Simulation summary

- AcHO₂ [P2₁/m]: DFT-LDA (remark: doubtful) hole mass (harmonic mean over directions) 3.977 m_e
- BiCsSTe [R3m]: r2SCAN meta-GGA (remark: doubtful) hole mass (harmonic mean over directions) 0.703 m_e
- BeHgS₂ [R3m]: GGA-PBEsol hole mass (harmonic mean over directions) 0.338 m_e, shear modulus (Hill average) 28.41 GPa, Young's modulus (Hill average) 75.08 GPa, elastic constant C11 94.71 GPa, elastic constant C12 43.29 GPa
- NaAgAl2Se4 [I-4]: r2SCAN meta-GGA hole mass (harmonic mean over directions) 1.536 m_e, shear modulus (Hill average) 13.40 GPa, Young's modulus (Hill average) 36.67 GPa, highest zone-centre vibration of the computed cell 370.0 cm⁻¹, Poisson's ratio (Hill average) 0.368, longitudinal speed of sound in a polycrystal 3.972 km/s